DFT results

SrIr2O6 (P-31m, No. 162); DFT-HSE06; DOS near E_F (about ±0.2 eV): 0.111 states/eV per atom; spin polarization near E_F: -100 %; highest spin moment of any atom: 1.102 μ_B
Ga2O3 (gallium oxide) (R3m, No. 160); DFT-PBEsol; calculated minimum direct band gap: 1.938 eV; vs observed: Ga2O3 (β, C2/m): smallest direct gap 4.9 eV (ARPES)
B3PAsSb (Imm2, No. 44); PET-MAD-S 1.6 (machine-learned potential); lowest zone-centre optic mode frequency (negative when imaginary): 140.1 cm⁻¹; mean κ_lat (T = 300 K): 185.7 W/m·K; mean phonon thermal conductivity κ_ph at 300 K, excluding phonon-isotope scattering: 223.9 W/m·K
KMgBi (P4/nmm, No. 129); DFT (LDA) (remark: without LO-TO splitting); highest phonon wavenumber at q = 0 (without LO–TO splitting): 255 cm⁻¹
InGa3As4 (Amm2, No. 38); DFT-r2SCAN; calculated minimum direct band gap: 0.404 eV; vs observed: In0.25Ga0.75As (alloy, F-43m): band gap 1.18 eV (film, strained on GaAs, optical measurement)
ErScO2 (R-3m, No. 166); DFT-HSE06; volume per atom: 16.8 Å³ per atom
AlSBr (P3m1); r2SCAN+D3(BJ); mass density: 3.528 g/cc; average nearest-neighbor distance ⟨d_NN⟩: 2.430 angstrom; lattice constant a: 3.526 angstrom; lattice constant c: 6.076 angstrom; mean distance d_avg of the 3 nearest atoms from the Al site: 2.312 angstrom
V2WMo (Fm-3m, No. 225), on the lattice of Ta2WMo; optB86b-vdW; DOS near E_F (about ±0.2 eV): 1.048 states/eV per atom; average band velocity magnitude at E_F: 4.665 10⁵ m/s
Ti2ZnGe (I4/mmm, No. 139); DFT (LDA); DOS near E_F (about ±0.2 eV): 0.673 states/eV per atom; average band velocity magnitude at E_F: 3.498 10⁵ m/s
GaAl4P5 (I-4, No. 82), -0.5% biaxial strain in the (110) plane; DD-PBE0; calculated electronic band gap: 2.26 eV
HgZn5S3Se3 (P3m1); DFT-PBEsol; volume per atom: 21.7 Å³ per atom
CaZrP2O8 (C2/m, No. 12); DFT-r2SCAN; ΔH_f: -3.03 eV/atom